{"compound": "clean (0001) surface of ruthenium in comparison with amorphous SiO2 bearing 4.1 OH per square nanometer", "system": "initial uptake of RuO4 after the inhibitor butyl(dimethylamino)dimethylsilane (100 Pa; a layer with a one-molecule gap in each cell wherever it stays), precursor pressure of 10 Pa", "method": "transition-state theory on r²SCAN+rVV10 (no better than guessing on published processes)", "remark": "this method missed its lab check on sticking probabilities; first steps on ideal surfaces, not a film's selectivity; one patch of a glass that a learned potential made; the slab has a lower form; this approach missed its lab check on selectivity; uptake on Ru(0001) may be too high; uptake on SiO2 may be too high", "log10 of the uptake rate on Ru(0001) over that on SiO2 (150 °C)": 10.3, "log10 of the uptake rate on Ru(0001) over that on SiO2 (250 °C)": 9.0, "log10 of the uptake rate on Ru(0001) over that on SiO2 (350 °C)": 8.4}